Calculated properties

- Pb3CdS2Se2 (R3m): PBEsol lowest optical phonon frequency at Γ (imaginary shown as negative) 40.62 cm^-1, orientation-averaged phonon thermal conductivity at 300 K 0.921 W m-1 K-1, lattice thermal conductivity in the c direction at 300 K 0.979 W m-1 K-1, mean κ_lat of the monoisotopic crystal at T = 300 K 0.921 W m-1 K-1
- Hg3MgSe3Te (P3m1): AM05 lowest optical phonon frequency at Γ (imaginary shown as negative) 20.99 cm^-1
- BaFBr (P-6m2): r²SCAN lowest optical phonon frequency at Γ (imaginary shown as negative) 86.19 cm^-1, orientation-averaged phonon thermal conductivity at 300 K 2.578 W m-1 K-1, lattice thermal conductivity κ⊥ (normal to c) at 300 K 2.928 W m-1 K-1, lattice thermal conductivity in the c direction at 300 K 1.876 W m-1 K-1, mean κ_lat of the monoisotopic crystal at T = 300 K 2.593 W m-1 K-1
- Al4GaN5 (Immm), +3% uniaxial deformation along [010]: PBEsol lowest optical phonon frequency at Γ (imaginary shown as negative) 176.4 cm^-1, orientation-averaged phonon thermal conductivity at 300 K 22.40 W m-1 K-1, mean κ_lat of the monoisotopic crystal at T = 300 K 22.50 W m-1 K-1
- GeSi3C3Sn (Pm): PBEsol lowest optical phonon frequency at Γ (imaginary shown as negative) 79.83 cm^-1
- Au4Co3 (I4/mmm): PBEsol lowest optical phonon frequency at Γ (imaginary shown as negative) 39.05 cm^-1
- Ga2TeSe (P-6m2), +2.4% uniaxial strain along [11-20]: PET-OMAD-S+D3(BJ) (machine-learned potential) lowest optical phonon frequency at Γ (imaginary shown as negative) 25.27 cm^-1
- CuRb3I2 (Immm), under biaxial strain of +1% in the (001) plane: SG4 lowest optical phonon frequency at Γ (imaginary shown as negative) 34.45 cm^-1
- InSc2La (P4/mmm): r²SCAN lowest optical phonon frequency at Γ (imaginary shown as negative) 85.65 cm^-1
- orthorhombic perovskite barium titanate, +2.25% shear deformation between [100] and [001]: r²SCAN lowest optical phonon frequency at Γ (imaginary shown as negative) 166.0 cm^-1, mean electronic dielectric constant ε∞ 5.229, isotropically averaged refractive index n(λ → ∞) 2.287; vs experiment: unstrained BaTiO3 (P4mm): electronic permittivity 5.8 (from n squared); unstrained BaTiO3 (orthorhombic, Amm2): refractive index 2.395 (at 589 nm, least principal value)
- CsRb2KH4 (P4/mmm), -4.5% biaxial strain in the (001) plane: PBEsol+D3(BJ) lowest optical phonon frequency at Γ (imaginary shown as negative) -33.25 cm^-1
- Mo3TiSi2C6 (P3m1), -0.75% uniaxial deformation along [0001]: PBEsol lowest optical phonon frequency at Γ (imaginary shown as negative) 44.75 cm^-1
- Hg3Cd3Se2Te4 (Cm), -1.2% uniaxial deformation along [010]: PBEsol lowest optical phonon frequency at Γ (imaginary shown as negative) 19.39 cm^-1
- CsCuC2 (P4/mmm): r²SCAN lowest optical phonon frequency at Γ (imaginary shown as negative) 28.55 cm^-1, mean electronic dielectric constant ε∞ 3.542, isotropically averaged refractive index n(λ → ∞) 1.882
- Sb2Se2Te (R3m), -2% uniaxial deformation along [0001]: LDA lowest optical phonon frequency at Γ (imaginary shown as negative) 55.38 cm^-1
- Pd2V (Immm): PET-OMAD-S (machine-learned potential) lowest optical phonon frequency at Γ (imaginary shown as negative) 138.1 cm^-1